Calculated properties

* La3N2S (P-3m1, No. 164): DFT (r2SCAN) bare intraband plasma frequency ħω_p 3.30 eV, minimum principal-axis bare plasma energy ħω_p,min 1.56 eV, lowest plasmon frequency 1.53 eV, threshold photon energy ħω_ib for interband absorption 0.47 eV, transparency bandwidth above the plasmon resonance 0.83 eV, opaque-surface solar absorptance α_sol 64 %
* AsBaBiO6 (P312, No. 149): DFT (r2SCAN) electron effective mass in the ab plane 0.45 mₑ, electron effective mass along [001] 0.93 mₑ
* Ag5SnSe5 (C2/m): DFT (r2SCAN) closest Ag–Se contact distance 2.59 Å, closest Sn–Se contact distance 2.72 Å
* TiTaGe2As2 (P4mm): DFT (r2SCAN) real part of the dielectric function at 633 nm 18, imaginary part of the dielectric function at 633 nm 17
* VI2 (vanadium(II) iodide) (R-3m, No. 166): r2SCAN+U+rVV10 shifted to the HSE06 gap refractive index n (λ → ∞) 2.14, clamped-ion dielectric permittivity ε(∞) 4.59, refractive index at 589 nm 2.22, birefringence in the long-wavelength limit 0.078, birefringence value (Δn) at λ = 589 nm 0.093, νd 21
* C20H18O2 (P-1, No. 2): r2SCAN+rVV10 mean net atomic charge of C from Bader analysis 0.05 e, mean net atomic charge of H from Bader analysis 0.08 e, mean net atomic charge of O from Bader analysis -1.20 e
* ordered TiIn0.5Al0.5 (Pmmn, No. 59): DFT (r2SCAN) nearest-neighbour Ti–Ti distance 2.83 Å, closest Ti–Al contact distance 2.85 Å, closest In–Al contact distance 2.89 Å
* Ba3Bi2 (R-3c, No. 167): r2SCAN+rVV10 V/N 53.2 A^3/atom
* PrAs (P4/mmm): r2SCAN+rVV10 R(450 nm) 45 %, R(550 nm) 49 %, R(633 nm) 46 %, R(650 nm) 46 %
* Ag4La5Mg4 (I4/m, No. 87): DFT (r2SCAN) orbital-resolved DOS at EF for La 5d (eV⁻¹ per La atom) 1.73, orbital-resolved DOS at EF for La 4f (eV⁻¹ per La atom) 0.15, orbital-resolved DOS at EF for Ag 4d (eV⁻¹ per Ag atom) 0.058
* InMg6Zn (P4/mmm, No. 123): DFT (r2SCAN) interband contribution to ε2 at 0.5 eV 121, interband contribution to ε2 at 0.75 eV 41, interband contribution to ε2 at 1 eV 50, interband contribution to ε2 at 1.25 eV 56, interband contribution to ε2 at 1.5 eV 27, interband contribution to ε2 at 2 eV 10
* MnO6PtRh (P-31c, No. 163): DFT (r2SCAN) closest Mn–O contact distance 1.93 Å, closest Rh–O contact distance 1.98 Å, closest Pt–O contact distance 1.99 Å
* Cl3SrTl (Cmcm, No. 63): r2SCAN+rVV10 closest Sr–Cl contact distance 2.84 Å, closest Tl–Cl contact distance 3.12 Å
* Al4CaLaRh2 (Amm2, No. 38): DFT (r2SCAN) spectral width of the hyperbolic regime 0.00 eV, mean imaginary part of the interband dielectric function from 800 to 2500 nm 39
* Bi3Rb3Te8U (R-3m, No. 166): r2SCAN+rVV10 number of 5f electrons per uranium atom in filled states 2.9, normalized first moment of the occupied U 5f projected density of states about the VBM -0.43 eV, number of 5s electrons per tellurium atom in filled states 1.8, normalized first moment of the occupied Te 5s projected density of states about the VBM -10.21 eV, number of 5p electrons per tellurium atom in filled states 4.6, normalized first moment of the occupied Te 5p projected density of states about the VBM -1.69 eV
* Ga2O16P5Rb (Pc, No. 7): DFT (r2SCAN) single-crystal elastic constant C11 97.5 GPa, single-crystal elastic constant C12 30.1 GPa, single-crystal elastic constant C13 29.8 GPa, single-crystal elastic constant C22 120 GPa, single-crystal elastic constant C23 28.5 GPa, single-crystal elastic constant C33 117 GPa
* FePd8 (I4/mmm, No. 139): DFT (r2SCAN) volume-normalised absorption cross-section of a small spherical particle in water over 400–700 nm 14 μm²/μm³, volume-normalised absorption cross-section of a small spherical particle in water over 700–1350 nm 2.9 μm²/μm³
* MoNi4Pd2 (P1, No. 1): DFT (r2SCAN) saturation magnetic polarisation Js 0.14 T, P(EF) -25 %
* Mg3PtRh2Y3 (P-62m, No. 189): DFT (r2SCAN) plasma energy 3.20 eV, root-mean-square Fermi velocity 3.40 ×10⁵ m/s, resistivity–mean free path product (ρλ) 18.7 ×10⁻¹⁶ Ω m², lowest plasma frequency ωp 2.93 eV, ħω_p (max) 3.68 eV, product of resistivity and electron mean free path along the most favourable axis 14.1 ×10⁻¹⁶ Ω m²
* Ag2Cu3Ga8 (P2/m, No. 10): DFT (r2SCAN) V/N 16.5 A^3/atom
* Al2Ga3Sc (Cmmm, No. 65): DFT (r2SCAN) closest Ga–Al contact distance 2.75 Å, closest Sc–Ga contact distance 2.87 Å
* CsF4H3 (R-3c, No. 167): DFT (r2SCAN) formation energy per atom -2.08 eV per atom
* Cu2Pd9Sb (P4/mmm, No. 123): DFT (r2SCAN) number of 5p electrons per antimony atom in filled states 3.0, normalized first moment of the occupied Sb 5p projected density of states about EF -4.99 eV
* EuO4Ru (Pbcn, No. 60): DFT (r2SCAN) energy above the convex hull 0.0 meV/atom, cohesive energy of the solid 5.32 eV per atom, mass per unit volume 6.49 g/cm^3
* CoNa2O6Te (Cc, No. 9): r2SCAN+U theoretical direct gap Eg^dir 1.98 eV, theoretical band gap with SOC 1.95 eV
* C12H12N2S2 (P21, No. 4): r2SCAN+rVV10 K/μ 2.54, speed of longitudinal sound waves 3.53 km s⁻¹, sound velocity vT (shear mode) 1.80 km s⁻¹, Debye velocity 2.01 km s⁻¹, Debye temperature TD 276 K, glass limit of κ_lat 0.84 W/m-K
* CaLa2S4Y (P2/m, No. 10): DFT (r2SCAN) orbital-resolved DOS at EF for Ca 3d (eV⁻¹ per Ca atom) 0.20, orbital-resolved DOS at EF for La 5d (eV⁻¹ per La atom) 0.91, orbital-resolved DOS at EF for La 4f (eV⁻¹ per La atom) 0.18, orbital-resolved DOS at EF for Y 4d (eV⁻¹ per Y atom) 0.58, orbital-resolved DOS at EF for S 3p (eV⁻¹ per S atom) 0.065
* As3Sn4 (R-3m, No. 166): r2SCAN+rVV10 average atomic basin volume of tin from Bader analysis 23.9 Å^3, average atomic basin volume of arsenic from Bader analysis 26.3 Å^3
* La2O7Pu2 (Fd-3m, No. 227): DFT (r2SCAN) closest Pu–O contact distance 2.22 Å, closest La–O contact distance 2.41 Å
* OSc3Zr (Cm, No. 8): DFT (r2SCAN) hydrostatic bulk modulus 89.8 GPa
* CaSn3Te4 (I4/mmm, No. 139): r2SCAN+rVV10 electron effective mass m* 0.16 mₑ
* NiRhSn4 (P4/mmm, No. 123): DFT (r2SCAN) R(450 nm) 53 %, R(550 nm) 59 %, R(633 nm) 55 %, R(650 nm) 55 %